Computed values

[hybrid DFT (HSE06)] wurtzite GaN in P63mc, B on Ga's site next to interstitial Be, charge +1, spin 1/2, about Cs symmetry, nucleus: Ga with 4 N at 1.93 to 2.04 Å, 3.25 Å from the atom with the most spin, mean of 2 alike (remark: this charge is never the stable one): nuclear quadrupole coupling constant (NQCC) of gallium-69 = 18.3 MHz, EFG asymmetry (Vxx − Vyy)/Vzz = 0.68, ∫(ρ↑ − ρ↓) dV over the atom's Voronoi cell = 0.007 electrons, local s-channel spin population (PAW-sphere projection) = 0.002 electrons, PAW-sphere p spin population of the atom = 0.002 electrons, d-orbital spin population in the atom's PAW sphere = 0.001 electrons
[hybrid DFT (HSE06)] wurtzite aluminium nitride in #186, Ca on the Al site neighboring H at an interstitial site (Ca_Al–Hᵢ), charge -1, spin 1/2, about Cs symmetry, nucleus: N with 4 Al at 1.88 to 1.92 Å, 2.16 Å from the atom with the most spin (remark: this charge is never the stable one): nitrogen-14 hyperfine interaction tensor eigenvalue closest to zero = 7.13 MHz, intermediate-magnitude principal value of the ¹⁴N hyperfine tensor = 7.16 MHz, principal ¹⁴N hyperfine coupling constant of largest magnitude = 15.4 MHz, core-polarization contribution to the ¹⁴N isotropic hyperfine coupling constant = -2.38 MHz
[ωB97M-V//ωB97X-D3(BJ)] reactant complex of the gas-phase oxidative addition Rh(C2H4)(acac) + CH4 → RhH(C2H4)(acac)(CH3), singlet; acac: acetylacetonate (remark: not checked against measurements): enthalpy relative to the separated reactants at 298 K = -50.4 kJ mol⁻¹
[DFT (r2SCAN)] Sn:Hf₀.₅Zr₀.₅O₂ in the antipolar Pbca phase, 6.25 cation% Sn, εxx = εyy = -2% referred to the polar phase's (001) plane, this phase's own lowest-energy orientation, one SQS realization, Hf₁₅Zr₁₅Sn₂O₆₄ (remark: not checked against measurements): energy referenced to the polar Pca21 film = -34.8 meV per formula unit
[hybrid DFT (HSE06)] CuAu-ordered Ga₀.₅Al₀.₅As in #115, Ni on the Al site (NiAl), ordered phase of the alloy: nearest-neighbour distance dNN of Ni (neighbour: As), charge 0 = 2.37 angstrom, nickel displacement from the lattice site in the 0 charge state = 0.07 angstrom, nearest-neighbour distance dNN of Ni (neighbour: As), charge -1 = 2.39 angstrom, nickel displacement from the lattice site in the -1 charge state = 0.11 angstrom, nearest-neighbour distance dNN of Ni (neighbour: As), charge -2 = 2.37 angstrom, nickel displacement from the lattice site in the -2 charge state = 0.07 angstrom
[hybrid DFT (HSE06)] tetragonal germanium(IV) oxide, Al on the Ge site neighboring Al on the Ge site (AlGe–AlGe), charge -1, spin 1/2, about Cs symmetry, nucleus: O with 1 Ge at 1.97 Å and 2 Al at 1.97 to 2.01 Å, with the most spin: ¹⁷O principal hyperfine coupling constant (smallest in magnitude) = 69.0 MHz, intermediate-magnitude principal value of the ¹⁷O hyperfine tensor = 72.0 MHz, ¹⁷O principal hyperfine coupling constant (largest in magnitude) = -302 MHz, core contribution to the ¹⁷O Fermi contact term = 106 MHz
[DFT (r2SCAN)] 2H-MoS2 in P63/mmc, O on S's site, 2H polytype, at the measured lattice, charge 0, C3v symmetry, atom: the defect's O, with 3 Mo as neighbours: maximum eigenvalue of the atom's 3×3 on-site Hessian block (all other atoms frozen) = 16.1 eV/Å², on-site force constant along the intermediate principal axis (all other atoms fixed) = 12.8 eV/Å², lowest eigenvalue of the single-atom Hessian (all other atoms frozen) = 12.6 eV/Å²
[RPBE//rev-vdW-DF2] the reaction HCOOH* → HCO* + OH* on Ir(111) precovered with 3.1 acac per nm², 1.61 nm² cell, acac: acetylacetonate (remark: the layer rearranges into a lower form than its reference; the layer has a lower arrangement that the search missed; counts from the reactant's rearranged layer; the top may be too high, as its layer is in a higher form than the reactant's; the search may have missed a lower arrangement of the layer): activation energy from the adsorbed reactant = 2.30 eV
[RPBE//rev-vdW-DF2] N₂O adsorbed on Ru(0001) with a precoverage of 4.9 C₂H₅ nm⁻², lateral cell area: 1.02 nm² (remark: the same calculation in rev-vdW-DF2 missed its lab check on clean surfaces; an adsorbed state may be short-lived; the layer has a lower arrangement that the search missed; the search may have missed a lower arrangement of the layer): change in E_ads with respect to the pristine surface (positive = less strongly bound) = 0.32 eV
[DFT (r2SCAN)] amorphous ternary oxide containing gallium and zinc in a mole ratio of 2 to 1, O atom (neighbours Ga at 1.90 Å (which has 4 O), Ga at 1.94 Å (4 O), Zn at 2.00 Å (4 O); 1.95 Å from the defect) at an O vacancy (charge +2; the missing O was bonded to 2 Ga and 1 Zn; nearest metals Zn at 1.8 Å, Ga at 2.1 Å, Ga at 2.6 Å, Zn at 3.0 Å and Ga at 3.3 Å) (remark: not checked against measurements; a learned potential made the glass; without the cell's charged background, about 0.2 eV higher per unit of positive charge; with the core hole its sign may differ): O 1s XPS binding energy shift (initial-state approximation) referenced to the mean of all O sites in the defect-free film = 1.04 eV, initial-state O 1s core-level shift (CLS) from the same atom's binding energy in the pristine structure = 0.86 eV
[PW6B95-D3(BJ)//ωB97X-D3(BJ)] the gas-phase oxidative addition Rh(hfac)(CO)2 + CH3CH2I → Rh(C2H5)(hfac)I(CO)2, hfac: hexafluoroacetylacetonate (remark: the same calculation in ωB97M-V missed its lab check on activation energies; backside and radical paths weren't searched): enthalpy of activation at 298 K (singlet pathway, from separated reactants) = 126.7 kJ mol⁻¹
[DFT (r2SCAN)] amorphous phase of In-Ga-Zn-O with 3:1:2 cation stoichiometry, O atom (bonded to 3 In; 3.93 Å from the defect) at interstitial H (charge -1; as H on metal; nearest metals Zn at 1.7 Å, In at 1.9 Å, In at 2.2 Å, In at 2.8 Å and In at 3.2 Å) (remark: such values missed their lab check; a learned potential made the glass; usually not the lowest form at this charge): ¹⁷O quadrupole coupling C_Q (eQV_zz/h) = 4.40 MHz, electric-field-gradient (EFG) asymmetry η = 0.31
[HISS] oxygen vacancy (V_O) close to the interface between amorphous La₂O₃ and amorphous HfO₂, d = 4.9 Å into a-La₂O₃ from interface 1, 4 La nearest neighbors, EF − EV(a-La₂O₃) = 0, O₂-molecule chemical potential (remark: one site in one model; the defect moves or rebonds away from this site; not converged with the cell's size; a lower structure may be missing; not checked against measurements): formation energy (q = +2) = -2.53 eV
[DFT (r2SCAN)] an extra Ir atom in amorphous Zn2SiO4, charge +2, Fermi level at mid-gap, mean over cells' lowest sites (remark: not checked against measurements; a learned potential made the glass): solution energy with bulk iridium as the reference state = 2.20 eV, solution energy with a gas-phase Ir atom as reference = -4.91 eV
[DFT (r2SCAN)] amorphous phase of In-Ga-Zn-O with 5:1:6 cation stoichiometry, O atom (bonded to 1 In and 3 Zn; 2.79 Å from the defect) at interstitial H (charge -1; as H on metal; nearest metals Zn at 1.6 Å, Zn at 1.7 Å, In at 3.1 Å, In at 3.4 Å and Zn at 3.4 Å) (remark: not checked against measurements; a learned potential made the glass; usually not the lowest form at this charge; includes a lasting rearrangement of the glass; without the cell's charged background, about 0.2 eV higher per unit of positive charge; with the core hole its sign may differ): O 1s XPS binding energy shift (initial-state approximation) referenced to the mean of all O sites in the defect-free film = -0.34 eV, initial-state O 1s core-level shift (CLS) from the same atom's binding energy in the pristine structure = -0.12 eV
[r2SCAN-D4/SMD//B3LYP-D4] OH⁻/N(CH₃)₄⁺ etching of the Ge-H bond of the Ge(SiH₃)₃-H cluster (model for SiGe) in water, extra explicit H2O: 3, etchant: 1 mol/L, preassociated, pathway: direct, no adduct (remark: this method missed its lab check; no saddle was found, so a constrained structure stands in for it): ΔG‡ of the first step (concerted Ge–O formation and Ge–H cleavage) measured from the separated reactants at 25 °C = 120.5 kJ mol⁻¹